[r²SCAN] amorphous Ga-Zn-O with Ga:Zn = 2:1, Zn atom (bonded to 3 O; to 4 O without the defect; 2.57 Å from the defect) at an O vacancy with one H 2.8 Å away (charge -1; as H on metal; the missing O was bonded to 2 Ga and 1 Zn; the metals nearest to the vacant site are Ga at 1.5 Å, Ga at 1.5 Å, Zn at 2.6 Å, Ga at 3.5 Å and Zn at 3.5 Å) (remark: such values missed their lab check; a learned potential made the glass; metals trap two of the electrons): quadrupole coupling C_Q of ⁶⁷Zn = 51.3 MHz, field-gradient asymmetry η = 0.13
[LAK on r2SCAN geometries] In-Ga-Zn oxide (amorphous, 1:1:2 metal atomic ratio), Zn atom (bonded to 4 O; 2.40 Å from the defect) at interstitial H (charge +1; as a hydroxyl; nearest metals Zn at 2.4 Å, Zn at 2.4 Å, Zn at 2.5 Å, In at 2.7 Å and Zn at 2.8 Å) (remark: such values missed their lab check; a learned potential made the glass; includes a lasting rearrangement of the glass): quadrupole coupling C_Q of ⁶⁷Zn = -19.9 MHz
[LAK on r2SCAN geometries] amorphous Ga-Zn-O with Ga:Zn = 1:1, Zn atom (bonded to 4 O; 2.40 Å from the defect) at interstitial H (charge -1; as a hydroxyl; nearest metals Zn at 2.3 Å, Zn at 2.4 Å, Ga at 2.6 Å, Zn at 2.9 Å and Ga at 2.9 Å) (remark: such values missed their lab check; a learned potential made the glass; metals trap two of the electrons; includes a lasting rearrangement of the glass): quadrupole coupling C_Q of ⁶⁷Zn = -8.4 MHz
[HSE06 on r2SCAN geometries] amorphous Ga-Zn-O with Ga:Zn = 5:1, Zn atom (bonded to 4 O; 3.26 Å from the defect) at an O vacancy with one H 2.1 Å away (charge -1; as H on metal; the missing O was bonded to 3 Ga; the metals nearest to the vacant site are Ga at 1.5 Å, Ga at 1.6 Å, Ga at 2.1 Å, Ga at 3.2 Å and Zn at 3.3 Å) (remark: such values missed their lab check; a learned potential made the glass; metals trap two of the electrons): quadrupole coupling C_Q of ⁶⁷Zn = -13.9 MHz
[r²SCAN] amorphous In-Ga-Zn oxide (In:Ga:Zn = 2:3:1), Zn atom (bonded to 4 O; 2.58 Å from the defect) at an O vacancy with one H 5.5 Å away (charge +1; as H on metal; the missing O was bonded to 1 In and 2 Ga; the metals nearest to the vacant site are Ga at 1.8 Å, Ga at 2.1 Å, In at 2.3 Å, Ga at 2.8 Å and Ga at 3.3 Å) (remark: such values missed their lab check; a learned potential made the glass; the sign means little, as η is near 1): quadrupole coupling C_Q of ⁶⁷Zn = 18.8 MHz, field-gradient asymmetry η = 0.93
[r²SCAN] amorphous In-Ga-Zn oxide (In:Ga:Zn = 3:2:1), Zn atom (neighbours O at 2.01, 2.02, 2.04, 2.15 and 2.22 Å; nearest metal Ga at 2.96 Å; 3.84 Å from the defect) at an O vacancy (charge +2; the missing O was bonded to 1 In and 2 Ga; nearest metals Ga at 1.7 Å, In at 2.3 Å, Ga at 2.9 Å, Ga at 3.0 Å and In at 3.5 Å) (remark: such values missed their lab check; a learned potential made the glass): quadrupole coupling C_Q of ⁶⁷Zn = 19.3 MHz, field-gradient asymmetry η = 0.78
[HSE06 on r2SCAN geometries] In-Ga-Zn oxide (amorphous, 1:2:1 metal atomic ratio), Zn atom (bonded to 4 O; 3.14 Å from the defect) at interstitial H (charge -1; as H on metal; nearest metals In at 1.7 Å, Ga at 1.8 Å, Ga at 2.5 Å, Zn at 3.1 Å and Ga at 3.4 Å) (remark: such values missed their lab check; a learned potential made the glass; usually not the lowest form at this charge; includes a lasting rearrangement of the glass; the sign means little, as η is near 1): quadrupole coupling C_Q of ⁶⁷Zn = -13.9 MHz
[r²SCAN] amorphous Ga-Zn-O with Ga:Zn = 1:5, Zn atom (bonded to 4 O; 3.94 Å from the defect) at an O vacancy holding one H (charge +1; as H on metal; the missing O was bonded to 1 Ga and 3 Zn; nearest metals Zn at 1.7 Å, Zn at 2.1 Å, Zn at 2.2 Å, Ga at 3.0 Å and Zn at 3.4 Å) (remark: such values missed their lab check; a learned potential made the glass): quadrupole coupling C_Q of ⁶⁷Zn = 31.0 MHz, field-gradient asymmetry η = 0.24